Computed values

harmonic transition-state theory on rev-vdW-DF2 predicts that the reaction Mo(PF3)6* → Mo(PF3)5* + PF3* on Mo(110) precovered with 3.4 I per nm² (1.75 nm² cell) (remark: this method missed its lab check on clean surfaces' barriers; the barrier may be too high, as the path starts above the reactants' lowest state; only an estimate, as no saddle converged) has a decadic logarithm of the reactive sticking coefficient at 300 °C in the absence of blocking by the layer of -13.3.
harmonic transition-state theory on r2SCAN+rVV10//rev-vdW-DF2 gives the bond-breaking step Ru(CH₂CHCHCH₂)(CO)₃* → Ru(CH₂CHCHCH)(CO)₃* + H* on hydrogen-precovered ruthenium (0001), 10.1 H nm⁻² (slab cell with a surface area of 1.59 nm²) (remark: the same calculation in rev-vdW-DF2 missed its lab check on clean surfaces' barriers; the search may have missed a lower arrangement of the layer; may be too fast, as any rise to the separated fragments isn't counted) a decadic logarithm of the reactive sticking coefficient at 300 °C in the absence of blocking by the layer of 0.0.